Task: estimate the r²SCAN result for Au₃In₄Sn [P4mm].
Answer: D(E) averaged from about 0.2 eV below to about 0.2 eV above EF 0.324 states/eV per atom

Q: What does SCAN give for RhPdNi₂Ga₂ [P4mm]?
A: The D(E) averaged from about 0.2 eV below to about 0.2 eV above EF is 0.711 states/eV per atom.

Task: estimate the rSCAN result for MoAg [R3̄m].
Answer: D(E) averaged from about 0.2 eV below to about 0.2 eV above EF 0.741 states/eV per atom and avg. Fermi velocity vF 6.158 10⁵ m/s

Q: What does LDA give for A15 Mo3Si [Pm-3n] (+3% biaxial strain in the (001) plane)?
A: The D(E) averaged from about 0.2 eV below to about 0.2 eV above EF is 0.533 states/eV per atom.

Task: estimate the GGA-PBEsol result for Ag₂Al₃ [I4/mmm].
Answer: D(E) averaged from about 0.2 eV below to about 0.2 eV above EF 0.242 states/eV per atom

Task: estimate the vdW-DF3-opt2 result for Nb₈Re [I4/mmm].
Answer: D(E) averaged from about 0.2 eV below to about 0.2 eV above EF 1.112 states/eV per atom

Q: What does OFR2 give for Al₅N₃PBi [R3m]?
A: The D(E) averaged from about 0.2 eV below to about 0.2 eV above EF is 0.167 states/eV per atom.

Q: What does OFR2 give for Ti2Zr2O [P4/mmm] (+1.6% biaxial strain in the (110) plane)?
A: The D(E) averaged from about 0.2 eV below to about 0.2 eV above EF is 1.020 states/eV per atom, the strain energy is 6.226 meV/atom and the mean biaxial stress (tension positive) is 3.968 GPa.

Task: estimate the r²SCAN result for SrAgSn [P6̄2m].
Answer: D(E) averaged from about 0.2 eV below to about 0.2 eV above EF 0.397 states/eV per atom, G_VRH 25.23 GPa, modulus of elasticity (Hill average) 64.17 GPa, elastic stiffness c11 75.77 GPa, elastic stiffness c12 32.13 GPa and elastic stiffness c13 30.92 GPa

Task: estimate the LDA result for CdAuP [P6₃/mmc] (cell parameters taken from CaAuP).
Answer: D(E) averaged from about 0.2 eV below to about 0.2 eV above EF 0.388 states/eV per atom

Q: What does r²SCAN give for Nb₅C₄N [R3̄m] (10 GPa)?
A: The D(E) averaged from about 0.2 eV below to about 0.2 eV above EF is 0.358 states/eV per atom.

Task: estimate the HSE03 result for Nd₂Ru₂Al₂C [C2/m].
Answer: D(E) averaged from about 0.2 eV below to about 0.2 eV above EF 0.449 states/eV per atom, spin polarization near EF -1.44 % and largest atomic spin magnetic moment 3.007 μB

Q: What does PBEsol+D3(BJ) give for Ag₂CuSiS₂Se₂ [C2]?
A: The D(E) averaged from about 0.2 eV below to about 0.2 eV above EF is 0.658 states/eV per atom.

Task: estimate the GGA-PBEsol result for ordered Cr₄In₀.₅Ga₀.₅ [P4/m].
Answer: D(E) averaged from about 0.2 eV below to about 0.2 eV above EF 0.254 states/eV per atom and largest atomic spin magnetic moment 1.150 μB

Q: What does r²SCAN give for Ba₆AlSbAs [P6̄]?
A: The D(E) averaged from about 0.2 eV below to about 0.2 eV above EF is 0.756 states/eV per atom.

Q: What does r²SCAN give for ZrNbGe [I4/mmm]?
A: The D(E) averaged from about 0.2 eV below to about 0.2 eV above EF is 0.458 states/eV per atom.

Q: What does GGA-PBEsol give for BaCaMn4As4 [Pm] (+2% biaxial strain in the (001) plane, other dimensions held)?
A: The D(E) averaged from about 0.2 eV below to about 0.2 eV above EF is 0.736 states/eV per atom, the spin polarization near EF is 2.91 %, the largest atomic spin magnetic moment is 3.150 μB, the strain energy is 5.277 meV/atom and the mean biaxial stress (tension positive) is 1.988 GPa.

Q: What does r²SCAN-L give for La₂Rh₄IrAs₃ [P4̄m2]?
A: The D(E) averaged from about 0.2 eV below to about 0.2 eV above EF is 0.898 states/eV per atom.

Q: What does LDA give for HfTi5C4 [P3m1] (at 8 GPa)?
A: The D(E) averaged from about 0.2 eV below to about 0.2 eV above EF is 0.342 states/eV per atom.

Task: estimate the GGA-PBEsol result for Hg₂ZnSb₂ [P3m1] ((0001)-plane biaxial strain: +1%).
Answer: D(E) averaged from about 0.2 eV below to about 0.2 eV above EF 0.391 states/eV per atom, strain energy 1.214 meV/atom and mean biaxial stress (tension positive) 0.791 GPa

Task: estimate the r²SCAN result for In₂O₂Te [I4/mmm] (cell parameters taken from Bi₂O₂Te).
Answer: D(E) averaged from about 0.2 eV below to about 0.2 eV above EF 0.392 states/eV per atom, elastic stiffness c11 84.34 GPa, elastic stiffness c12 63.36 GPa, elastic stiffness c13 4.47 GPa, elastic stiffness c33 35.26 GPa and elastic stiffness c44 -53.59 GPa

Task: estimate the r²SCAN result for Fe5Pt2PdNi2 [P4/mmm] (-2.4% biaxial strain in the (100) plane).
Answer: D(E) averaged from about 0.2 eV below to about 0.2 eV above EF 0.622 states/eV per atom, spin polarization near EF -57.04 % and largest atomic spin magnetic moment 3.084 μB

Task: estimate the r²SCAN result for Sc₄Sb₂PSe [P4/mmm].
Answer: D(E) averaged from about 0.2 eV below to about 0.2 eV above EF 0.264 states/eV per atom, G_VRH 51.35 GPa, modulus of elasticity (Hill average) 127.1 GPa, elastic stiffness c11 183.5 GPa, elastic stiffness c12 28.82 GPa and elastic stiffness c13 29.67 GPa

Task: estimate the GGA-PBEsol result for TiCu₂Al [P6₃/mmc] ((0001)-plane biaxial strain: +0.75%).
Answer: D(E) averaged from about 0.2 eV below to about 0.2 eV above EF 0.431 states/eV per atom, strain energy 1.278 meV/atom and mean biaxial stress (tension positive) 2.345 GPa

Task: estimate the LDA result for GeWS2Se2 [P-3m1].
Answer: D(E) averaged from about 0.2 eV below to about 0.2 eV above EF 0.204 states/eV per atom

Task: estimate the LAK result for NiZn₂Al [P6₃/mmc] (cell parameters taken from PtZn₂Al).
Answer: D(E) averaged from about 0.2 eV below to about 0.2 eV above EF 0.265 states/eV per atom

Q: What does r²SCAN give for RuIr₈ [I4/mmm] (uniaxially strained by +1.5% along [100])?
A: The D(E) averaged from about 0.2 eV below to about 0.2 eV above EF is 0.824 states/eV per atom, the strain energy is 5.751 meV/atom and the uniaxial stress (tension positive) is 8.477 GPa.

Task: estimate the r²SCAN result for D022 titanium trialuminide.
Answer: D(E) averaged from about 0.2 eV below to about 0.2 eV above EF 0.411 states/eV per atom and avg. Fermi velocity vF 4.967 10⁵ m/s

Task: estimate the MS2 result for ordered Hf₀.₅Zr₀.₂₅Ti₀.₂₅Si [Pm].
Answer: D(E) averaged from about 0.2 eV below to about 0.2 eV above EF 0.249 states/eV per atom

Q: What does LAK give for TiRh₃ [Pm3̄m] (+1.8% shear deformation between [110] and [001])?
A: The D(E) averaged from about 0.2 eV below to about 0.2 eV above EF is 0.883 states/eV per atom, the avg. Fermi velocity vF is 4.131 10⁵ m/s, the strain energy is 2.323 meV/atom and the shear stress τ is 2.831 GPa.

Q: What does r²SCAN give for Ba₂SrRuO₆ [Fm3̄m]?
A: The D(E) averaged from about 0.2 eV below to about 0.2 eV above EF is 0.507 states/eV per atom, the spin polarization near EF is 100 %, the elastic stiffness c11 is 215.3 GPa, the elastic stiffness c12 is 63.50 GPa, the elastic stiffness c44 is 17.96 GPa and the largest atomic spin magnetic moment is 1.417 μB.

Q: What does revTPSS give for platinum ditelluride (PtTe₂) [P3̄m1] ((0001)-plane biaxial strain: -2%) (remark: doubtful: it relaxed to a cell whose proportions differ from the given one's by over 8%)?
A: The D(E) averaged from about 0.2 eV below to about 0.2 eV above EF is 0.435 states/eV per atom, the avg. Fermi velocity vF is 5.402 10⁵ m/s, the strain energy is 9.853 meV/atom and the mean biaxial stress (tension positive) is -3.181 GPa.